First-principles data

formula, symmetry, case, functional, result
cubic MnPtBe2, Fm-3m, (110) face, r²SCAN, work function φ 4.97 eV
cubic Pb6SiO8, F-43m, -, r2SCAN+rVV10, mean atomic volume 19.6 Å^3/atom
orthorhombic Sc3GaC3, Pmma, -, r2SCAN+rVV10, bulk modulus K 106 GPa
In8Ir(PF6)7F6, P-1, -, r²SCAN, crystallographic density Dx 3.88 g/cm3; signed distance to the hull of all other phases (positive above) 178 meV atom⁻¹; cohesive energy per atom 3.96 eV atom⁻¹
CuAlTe2, I-42d, -, GGA-PBEsol, ΔEf -0.29 eV atom⁻¹
tetragonal Ta5Ga3, I4/mcm, -, r²SCAN, shear elastic modulus 94 GPa; Young's modulus (Y) 242 GPa
tetragonal Ba2ZnGe2OS6, P-42_1m, -, r2SCAN+rVV10, ΔEf -1.48 eV atom⁻¹
rhombohedral YNbN2, R-3m, -, r²SCAN, magnetization M 0.00 μB/atom